Calculated properties

Sc5ZrRh4 (P4/mmm); r2SCAN; density of states within about 0.4 eV of the Fermi level 0.633 states/eV per atom
Ni$_2$Se$_3$ (R-3c), point defect $\mathrm{Se_{i}}^{0}$, 30-atom simulation cell; PBEsol; density of states within about 0.4 eV of the Fermi level 0.615 states/eV per atom